{"compound": "orthorhombic Ca2RhPt2", "space_group": "Immm", "method": "r2SCAN meta-GGA", "average Bader volume of Ca [Å³]": 13.5, "average Bader volume of Rh [Å³]": 24.6, "average Bader volume of Pt [Å³]": 25.9}
{"compound": "Ba8RhAu2Ga", "space_group": "Cmmm", "method": "r2SCAN meta-GGA", "average Bader volume of Ba [Å³]": 44.2, "average Bader volume of Rh [Å³]": 46.8, "average Bader volume of Au [Å³]": 55.0, "average Bader volume of Ga [Å³]": 66.0}